Calculated properties

MACE-MPA-0 (machine-learned potential) run on trigonal Ta2MoSi2C5 (space group P3m1), neutral C-on-Mo antisite (C_Mo), 40-atom cell, from the pure elements finished: formation energy E_f = 2.5 eV
r²SCAN run on monoclinic HfZr2NbZn8 (space group Cm), neutral Hf-on-Zn antisite (Hf_Zn) (site 3 of 4), 36-atom cell, from the pure elements finished: formation energy E_f = 0.9 eV
r²SCAN run on Y3Pt12Sn (space group P4/mmm), neutral Sn interstitial, 32-atom cell, from the pure elements (remark: doubtful) finished: formation energy E_f = 2.6 eV
MACE-MPA-0 (machine-learned potential) run on MgZrAuAg (space group F-43m), neutral Zr-on-Mg antisite, 32-atom cell, from the pure elements finished: formation energy E_f = 0.9 eV
SCAN+rVV10 run on Mg3Rh3In (space group R-3m), neutral Rh-on-Mg antisite, 28-atom cell, from the pure elements (remark: doubtful: it includes the strain energy of another functional's geometry) finished: formation energy E_f = 2.2 eV
SevenNet-l3i5 (machine-learned potential) run on NaCuZr2F11 (space group P-1), neutral F vacancy (site 3 of 6), 30-atom cell, from the pure elements finished: formation energy E_f = 3.1 eV
r²SCAN run on hexagonal TaNb2VN4 (space group P-6m2), neutral Ta-on-vanadium antisite (Ta_V), 32-atom cell, from the pure elements finished: formation energy E_f = -0.4 eV
HSE run on orthorhombic WMo3Cu2Al10 (space group Cmmm), neutral Cu vacancy (V_Cu), 32-atom cell, from the pure elements (remark: doubtful: it includes the strain energy of another functional's geometry) finished: formation energy E_f = 1.6 eV
GGA-PBEsol run on monoclinic Ac2CoCuO6 (space group C2/m), neutral Cu vacancy (V_Cu), 40-atom cell, from the pure elements finished: formation energy E_f = 1.3 eV
vdW-DF2 run on LaH2Cl, neutral Cl vacancy in a sheet, 72-atom cell, from the pure elements (remark: doubtful: it includes the strain energy of another functional's geometry) finished: formation energy E_f = 4.4 eV
r²SCAN run on La2NTe (space group Cccm), neutral Te vacancy, 32-atom cell, from the pure elements finished: formation energy E_f = 3.8 eV
HSE run on orthorhombic PbHgZn2Te4 (space group Pmm2), neutral Te self-interstitial (Te_i), 32-atom cell, from the pure elements (remark: doubtful: it includes the strain energy of another functional's geometry) finished: formation energy E_f = 0.8 eV
GGA-PBEsol run on In9Ga2Sn (space group Pmmm), neutral Ga vacancy, 24-atom cell, from the pure elements finished: formation energy E_f = 0.2 eV
r2SCAN+rVV10 run on orthorhombic Sc2Ni5Cu5 (space group Pmmm), neutral Sc self-interstitial (Sc_i), 24-atom cell, from the pure elements finished: formation energy E_f = 0.8 eV
GGA-PBEsol run on orthorhombic Zr4TiZn (space group Cmmm), neutral Ti-on-Zn antisite (Ti_Zn), 36-atom cell, from the pure elements finished: formation energy E_f = 0.7 eV
r2SCAN+SOC run on trigonal Pb6S2Se3Te (space group P-3m1), neutral S vacancy (V_S), 36-atom cell, from the pure elements (remark: doubtful: it includes the strain energy of another functional's geometry) finished: formation energy E_f = 2.0 eV
HSE run on orthorhombic Rh5GaS8 (space group F222), neutral H in an interstitial position (H_i), 28-atom cell, from the pure elements (remark: doubtful: it includes the strain energy of another functional's geometry) finished: formation energy E_f = -0.5 eV
r2SCAN+SOC run on Sr2Au2Ge3 (space group P21/m), neutral Au interstitial, 28-atom cell, from the pure elements (remark: doubtful: it includes the strain energy of another functional's geometry) finished: formation energy E_f = 0.8 eV
HSE run on CuZnBi (space group F-43m), neutral Cu vacancy, 24-atom cell, from the pure elements (remark: doubtful: it includes the strain energy of another functional's geometry) finished: formation energy E_f = 0.0 eV
r²SCAN run on monoclinic Lu2Si2O7 (space group P21/m), neutral O vacancy (V_O) (site 5 of 5), 44-atom cell, from the pure elements finished: formation energy E_f = 6.2 eV
PET-MAD-S 1.6 (machine-learned potential) run on Sr4Bi2Sb (space group I-42d), neutral Bi vacancy, 28-atom cell, from the pure elements finished: formation energy E_f = 0.6 eV
HSE run on Nb2Fe (space group I4/mmm), neutral Nb vacancy, 27-atom cell, Nb-rich (remark: doubtful: it includes the strain energy of another functional's geometry) finished: formation energy E_f = 4.3 eV
PET-MAD-S 1.6 (machine-learned potential) run on Y2AuCu4Ga3 (space group P-4m2), neutral Ga vacancy (5-fold site), 30-atom cell, from the pure elements finished: formation energy E_f = 1.5 eV
r2SCAN+rVV10 run on hexagonal LaMn2Rh3 (space group P6/mmm), neutral La-on-Mn antisite (La_Mn), 36-atom cell, from the pure elements finished: formation energy E_f = 0.5 eV
HSE run on cubic ScPt7 (space group Fm-3m), neutral O in an interstitial position (O_i), 32-atom cell, Pt-rich (remark: doubtful: it includes the strain energy of another functional's geometry) finished: formation energy E_f = 0.9 eV
optB88-vdW run on orthorhombic TaWMoP3 (space group Pmm2), neutral Ta vacancy (V_Ta) (site 2 of 2), 48-atom cell, from the pure elements (remark: doubtful: it includes the strain energy of another functional's geometry) finished: formation energy E_f = 2.7 eV
HSE run on tetragonal CdZn4SSe4 (space group I-4m2), neutral H in an interstitial position (H_i), 30-atom cell, from the pure elements (remark: doubtful: it includes the strain energy of another functional's geometry) finished: formation energy E_f = 2.6 eV
r²SCAN run on cubic In3BN4 (space group P-43m), neutral B vacancy (V_B), 64-atom cell, from the pure elements finished: formation energy E_f = 6.3 eV
r2SCAN+SOC run on monoclinic Ca2PtGe2 (space group C2/m), neutral Pt-on-Ge antisite (Pt_Ge) (9-fold site), 30-atom cell, from the pure elements (remark: doubtful: it includes the strain energy of another functional's geometry) finished: formation energy E_f = 0.1 eV
GGA-PBEsol run on monoclinic Sr2Ru3O8 (space group C2/m), neutral Ru vacancy (V_Ru) (site 2 of 2), 26-atom cell, from the pure elements (remark: doubtful) finished: formation energy E_f = 1.1 eV
SevenNet-0+D3(BJ) (machine-learned potential) run on In7AlAs8 (space group R3m), neutral As vacancy (site 4 of 8), 48-atom cell, from the pure elements finished: formation energy E_f = 1.3 eV
rev-vdW-DF2 run on monoclinic ordered Sr1.25Ca0.75Si (space group Pm), neutral Si vacancy (V_Si) (site 1 of 4), 24-atom cell, from the pure elements (remark: doubtful: it includes the strain energy of another functional's geometry) finished: formation energy E_f = 2.5 eV